At the RPBE ΔSCF on r2SCAN+rVV10 geometries level, a C atom (bonded to O and Ru, and to 3 Ru of the surface; one of 3 alike) of intact adsorbed tricarbonyl(2,3-dimethylbutadiene)ruthenium on adsorbate-free Ru(0001) (adsorbed at a surface density of 0.99 × 10¹⁴ per cm²) (remark: not checked against measurements; at best metastable, as a reacted form is lower) shows a C 1s core-level shift (work function of the adsorbate-free surface added) with respect to C bound to O and Ru in gaseous Ru(dmbd)(CO)₃ of -2.47 eV.
According to scalar-relativistic r2SCAN, an isolated pair of neutral V and Ir atoms (lowest electronic state found, relative to the separate atoms) (remark: not checked against measurements) has an E_int at R = 0.7 Å of 689.7 eV, an E_int at R = 0.8 Å of 389.5 eV and an E_int at R = 0.9 Å of 225.4 eV.
According to rev-vdW-DF2, the band of the antisymmetric Si-Cl stretch of Cl bonded to Si (2 modes per cell) at the reacting site after the step SiCl2(g) + Cl* → SiCl3* (at a surface Ge atom next to Ge) on Si(001)-(2×1):Cl surface (slab model with a cell area of 2.4 nm²) (remark: not checked against measurements; the product may have lower forms) has an IR intensity per cell from the dynamic dipole normal to the surface of 24 km/mol.
At the ωB97M-V/C-PCM//B3LYP-D4 level, aqueous Ge-Si scission with OH⁻ as the etching species (Ge(OH)₃-SiH₃ cluster for SiGe) (extra explicit waters: 3, etchant: 1 M, mechanism: associative) (remark: this method missed its lab check) shows a Gibbs energy ΔG of the post-reactive complex relative to the reactants at infinite separation (25 °C) of -29.9 kJ/mol.
At the transition-state theory on HSE06-D3(BJ)//r2SCAN+rVV10 level, the reaction O-SiCl3* + H2O → O-SiCl2(OH)* + HCl (co-reactant's ligand exchange; following O-H* + SiCl4 → O-SiCl3* + HCl; the grafted Si is bonded to one O of the surface) on hydroxylated α-cristobalite SiO₂(101) with 4.9 single silanols per nm² (1.63 nm² simulation cell) (remark: r2SCAN+rVV10 missed its lab check on barriers; a higher saddle may lie on the way) shows a log k (base 10, s⁻¹) referenced to the adsorbed state, T = 300 °C of 5.0 and a log k (base 10, s⁻¹) referenced to the adsorbed state, T = 400 °C of 5.8.
At the ωB97M-V//ωB97X-D3(BJ) level, cleavage of the Co(CO)₂(NO)–H₂O bond in gas-phase Co(CO)₂(NO)(OH₂) (remark: not checked against measurements; spin-contaminated) shows a BDE at 0 K of 0.53 eV.
According to rev-vdW-DF2, CH₃NHC* dissociation to CH₃NC* + H* at the (111) surface of copper (remark: this method missed its lab check) has a forward activation barrier from the adsorbed reactant of 1.43 eV.
At the r2SCAN+rVV10 with HSE06 band edges level, As replacing Cd in wurtzite cadmium(II) sulfide (remark: a charge may not be stable) shows a (1+/2+) CTL above the VBM of 0.26 eV and a (1+/2+) CTL below the CBM of 1.97 eV.
At the r2SCAN on r2SCAN+rVV10 geometries level, the reaction B-O + HF → B-F + H-O of one molecule with one B-O bond in borosilicate glass (BSG) with 4 B atoms per 15 Si atoms (Si₃₀B₈O₇₂ cell) (site selected for a low-lying product state, B–O distance 1.38 Å, first shell of 3 O for the attacked B and 2 B for the leaving O, B–O–B = 130°) (remark: barely checked against measurements; the glass is a bond-switching model; probably about 0.2 eV too low, to judge by coupled cluster on molecules) shows a relative TS energy ΔETS (w.r.t. the gas-phase reactant and guest-free glass) of 0.51 eV and an activation energy relative to the molecule's lowest-energy state next to the bond of 0.82 eV.
At the r2SCAN meta-GGA level, an O atom (bonded to 3 In and 1 Zn; to 2 In and 1 Zn without the defect; 2.79 Å from the defect) at interstitial H (charge -1; as H on metal; nearest metals In at 1.8 Å, In at 2.8 Å, Ga at 3.0 Å, Zn at 3.2 Å and In at 3.3 Å) in amorphous InGaZnO₄ with a low mass density of 5.24 g cm⁻³ (remark: such values missed their lab check; a learned potential made the glass; usually not the lowest form at this charge; includes a lasting rearrangement of the glass) shows a ¹⁷O quadrupole coupling constant (C_Q) of 4.11 MHz and a quadrupolar asymmetry of 0.04.
According to r2SCAN+rVV10, polar orthorhombic (Pca21) Hf₀.₅Zr₀.₅O₂ with Al on 6.25% of the cation sites and compensating vacancies on 1.56% of the O sites ((111) thin film under +1% epitaxial strain, equal biaxial, one Hf₁₅Zr₁₅Al₂O₆₃ SQS supercell, single-domain, Cartesian 1 along the longest lattice vector of the polar cell, 3 along +P with fluorite as the zero of polarization) (remark: not checked against measurements) has an elastic constant C11 of 298 GPa, an elastic constant C22 of 377 GPa, an elastic constant C33 of 391 GPa, an elastic constant C23 of 128 GPa, an elastic constant C13 of 88 GPa and an elastic constant C12 of 113 GPa.
According to HSE06 hybrid DFT, Si on Al's site next to a vacancy of Al in α-Al2O3 (R-3c) (in the lowest form on its migration path) (remark: not checked against measurements) has a relaxation volume of the defect with charge -2, electron chemical potential at the VBM of 2.5 Å³ and a relaxation volume for q = -2, EF at the CBM of -13.9 Å³.
At the RPBE ΔSCF on r2SCAN+rVV10 geometries level, a surface Ni atom (bonded to H and 4 Si, and to Si of the adsorbate; 0.3 Å above the adsorbate-free surface's top heavy atom) beside intact adsorbed SiH(NMe2)3 on bare NiSi(010), in the setting Pnma, whose b is the shortest axis (coverage 0.89 per nm²) (remark: its lab check passed, but had no case like this; the thin slab distorts; the surface is metastable, as it has a lower form; its calibration, in a metal, may not carry over; at best metastable, as a reacted form is lower) shows a Ni 2p3/2 BE (vs. EF, one-point calibration to experiment) of 853.74 eV.
At the a collision-limit estimate on ωB97M(2)//PBE0-D3(BJ) level, the gas-phase reaction SiF3(OH) → SiF2(OH) + F (remark: not checked against measurements) shows a log10(k∞,max/s⁻¹) at 200 °C of -56.9, a log10(k∞,max/s⁻¹) at 300 °C of -43.9 and a log10(k∞,max/s⁻¹) at 400 °C of -34.7.
At the RPBE//rev-vdW-DF2 level, the reaction Si2H6* → 2 SiH3* on Si-terminated tetragonal MoSi2(112) precovered with 7.3 O per nm² (periodic surface cell of 1.24 square nanometres) (remark: not checked against measurements; the surface itself rearranges; the layer rearranges into a lower form than its reference; the layer has a lower arrangement that the search missed; may include a further rebuilding of the surface) shows a reaction energy with each species adsorbed separately of -1.64 eV.
At the LAK on r2SCAN geometries level, an O vacancy (charge +1; the missing O was bonded to 1 In and 2 Ga; nearest metals Ga at 1.7 Å, In at 2.2 Å, Ga at 2.7 Å, In at 3.4 Å and Ga at 3.4 Å) in amorphous In-Ga-Zn oxide (In:Ga:Zn = 1:4:1) (remark: not checked against measurements; a learned potential made the glass; this form is never the stable one in HSE06) shows an rms width of the whole ESR spectrum from In, Ga and H hyperfine coupling of 115.8 mT, a root-mean-square width of the entire electron spin resonance spectrum arising from indium, gallium and hydrogen hyperfine interactions (neglecting the nucleus that broadens it most) of 60.6 mT and a spin-density participation ratio normalised to a cell of about 170 atoms of 0.038.